Mo5Nb2Ta (space group No. 139), -1.5% equibiaxial strain in (001) by r2SCAN+SOC => mean atomic volume 16.1 A^3/atom
Y2GaAl (space group Fm-3m) by MACE-MPA-0 (machine-learned potential) => formation energy -0.51 eV/atom
TaNi2Cu (space group I4/mmm) by r²SCAN => basal-plane ρe-ph at 300 K 33.91 μΩ cm, e-ph resistivity at 300 K (I ∥ c) 54.64 μΩ cm, electron-phonon coupling constant λ 0.328, average distance an electron travels between collisions at 300 K 11.87 nm
In3As2Sb (space group No. 36) by r²SCAN (remark: without LO-TO splitting) => highest Γ-point phonon frequency 216 cm^-1
Ta2GaC MAX phase (space group P63/mmc) by PBEsol => mean atomic volume 14.0 A^3/atom
Fe4Si3Ge (space group No. 229) by PET-OMat-S (machine-learned potential) => K0 224 GPa
Tl2Li2STe2Se (space group No. 5) by r²SCAN => average electron effective mass 0.20 mₑ
Nb3Ge5As (space group C2) by HISS => mean atomic volume 15.8 A^3/atom
SnAl4Pt (space group No. 123) by HSE06 (remark: without LO-TO splitting) => highest Γ-point phonon frequency 362 cm^-1
ScInB2N4 (space group No. 121) by PBEsol => theoretical direct band gap 2.197 eV
Au4Ca3SrSb4 (space group No. 42) by PET-OMAD-S (machine-learned potential) => K0 53 GPa
In2Sc4N (space group No. 139) by r2SCAN+rVV10 => theoretical bandgap energy 0.00 eV
AlCuCa (space group No. 139) by HSE06 => theoretical bandgap energy 0.00 eV
SnGe2Si7 (space group No. 160) by HSE06 => theoretical bandgap energy 0.45 eV
Au3Cd (space group Pm-3m) by PBEsol => electron-phonon resistivity at 300 K 5.7 μΩ cm
In2GeF4 (space group No. 139) by LDA => formation energy -2.05 eV/atom
Mo5As2P3 (space group P-6m2) by PET-OMat-S (machine-learned potential) => K0 197 GPa
Sc2SbP (space group P63/mmc) by HSE06 => K0 86 GPa
Sr3CaAu4As4 (space group C2/m) by SevenNet-l3i5 (machine-learned potential) => K0 53 GPa
Ra2Zn4AsP3 (space group Amm2) by PBEsol => mean atomic volume 21.7 A^3/atom
GaSnInF6 (space group No. 143) by HSE06 (remark: doubtful: it includes the strain energy of another functional's geometry) => formation energy -2.33 eV/atom
Y2O3 (yttria) (space group No. 167) by HSE06+BSE => binding energy E_bind of the lowest momentum-direct exciton 0.751 eV, lowest optically allowed excitonic transition energy 5.477 eV, n_BSE(589 nm) 2.004 [experiment: Y2O3 (Ia-3): refractive index 1.92 (mean index)]
TaNb2Sb3 (space group I41md) by HSE06 => formation energy -0.22 eV/atom
BiSb3P4Te4 (space group No. 1) by LDA (remark: without LO-TO splitting) => highest Γ-point phonon frequency 384 cm^-1
K2ScInO4 (space group P2/m) by r²SCAN => lowest optical phonon frequency at Γ (imaginary shown as negative) 113.9 cm^-1, mean clamped-ion dielectric constant 3.596, direction-averaged n(0) 1.896
BaPt5 (space group P6/mmm) by optPBE-vdW => N(E) within ~0.4 eV of EF 0.756 states/eV per atom
NbTaAl2Se8 (space group No. 71) by SevenNet-l3i5 (machine-learned potential) (remark: without LO-TO splitting) => highest Γ-point phonon frequency 377 cm^-1
ZrSc2MgN4 (space group No. 121) by PBEsol => elastic stiffness c13 123.0 GPa, elastic stiffness c33 177.1 GPa, elastic stiffness c44 70.37 GPa, Voigt-Reuss-Hill Poisson ratio ν_VRH 0.351, longitudinal wave velocity of the polycrystalline aggregate 7.217 km/s, vt (polycrystal) 3.455 km/s
TiRbKF4Cl2 (space group No. 8) by HSE06+BSE => binding energy E_bind of the lowest momentum-direct exciton 2.607 eV, lowest optically allowed excitonic transition energy 2.814 eV
Si2AsN3 (space group P21) by SCAN (remark: doubtful: it includes the strain energy of another functional's geometry) => energy of mixing ΔE_mix (reference states: SiN2 and SiAs2, both in space group Pa-3) 319.9 meV per atom
SnS2 (tin(IV) sulfide) (space group No. 227), shear strain of +5.4% between the [001] and [110] directions by HSE06 => theoretical direct band gap 1.965 eV [experiment: unstrained SnS2 (CdI2 type (C6), P-3m1): smallest direct gap 2.88 eV (direct transition, optical absorption)]
GaInSe2 (space group No. 160) by rVV10 => mean atomic volume 28.1 A^3/atom